Mo10B4AsP in I422 by PET-OMat-S (machine-learned potential) → G_Hill 105.0 GPa, isotropic Young's modulus in the Voigt–Reuss–Hill (VRH) scheme 277.1 GPa, frequency of the highest optical mode at Γ in the computed cell 581.2 cm⁻¹, ΔE_mix vs. I4/mcm Mo5B2P and I4/mcm Mo5B2As 1.686 meV/atom, polycrystalline Poisson's ratio ν (Hill average) 0.320, longitudinal wave speed cL in a polycrystal 6.617 km s⁻¹
GaPt2Si in P21/m by PET-MAD-S 1.6 (machine-learned potential) → G_Hill 60.41 GPa, isotropic Young's modulus in the Voigt–Reuss–Hill (VRH) scheme 159.2 GPa, polycrystalline Poisson's ratio ν (Hill average) 0.318, longitudinal wave speed cL in a polycrystal 4.177 km s⁻¹, polycrystalline shear wave velocity 2.159 km s⁻¹, Debye temperature from elastic constants 287.8 K
Ca6SeTe5 in C2/m by PET-MAD-S 1.6+D3(BJ) (machine-learned potential) → G_Hill 28.48 GPa, isotropic Young's modulus in the Voigt–Reuss–Hill (VRH) scheme 69.87 GPa, frequency of the highest optical mode at Γ in the computed cell 234.8 cm⁻¹, polycrystalline Poisson's ratio ν (Hill average) 0.227, longitudinal wave speed cL in a polycrystal 4.327 km s⁻¹, polycrystalline shear wave velocity 2.572 km s⁻¹
Cd2MgIr4Si in Amm2 by MACE-MPA-0 (machine-learned potential) (remark: doubtful: it relaxed to a cell whose proportions differ from the given one's by over 8%) → G_Hill 63.72 GPa, isotropic Young's modulus in the Voigt–Reuss–Hill (VRH) scheme 169.7 GPa, frequency of the highest optical mode at Γ in the computed cell 358.3 cm⁻¹, polycrystalline Poisson's ratio ν (Hill average) 0.332, longitudinal wave speed cL in a polycrystal 4.255 km s⁻¹, polycrystalline shear wave velocity 2.135 km s⁻¹